a mean-field microkinetic model on r2SCAN+rVV10//rev-vdW-DF2 (worse than guessing on published processes) run on thermal ALD of HfN on Hf/N-terminated HfN(100) from Hf(N(CH3)2)4, then (CH3)2NNH2, doses: 10 Pa for 2 s then 100 Pa for 10 s, with 5 s purges (remark: this model missed its lab check; the model lacks some of a nitride's states, so a lack of growth may be false; growth from the precursor alone may be false; the model has no sink for the precursor's carbon, so any that stays limits growth; saturation is unsure, as dense layers rebuild the surface; no growth of HfN; that may be false, as this functional puts deposition too far uphill) finished: net Hf deposition per ALD cycle at 100 °C = 0.00 atoms/nm², net N deposition per ALD cycle at 100 °C = 0.00 atoms/nm², net Hf deposition per ALD cycle at 200 °C = 0.00 atoms/nm², net N deposition per ALD cycle at 200 °C = 0.00 atoms/nm²